Compound & Symmetry & Case & Functional & Remark & Result \\
\hline
monoclinic GeO$_{4}$Sr$_{2}$ & P2$_{1}$/c, no. 14 & ruthenium atom occupying a germanium lattice site (Ru$_{\mathrm{Ge}}$), 1-in-4 replacement & AM05 & doubtful: it includes the strain energy of another functional's geometry & substitution energy 4.40 eV \\
Y3Sb2Se & P-3m1 & - & GGA-PBEsol & - & density of states within about 0.2 eV of the Fermi level 0.309 states/eV per atom; shear modulus (Hill average) 42.04 GPa; Young's modulus (Hill average) 105.2 GPa; elastic constant C11 122.1 GPa; elastic constant C12 35.24 GPa; elastic constant C13 53.63 GPa \\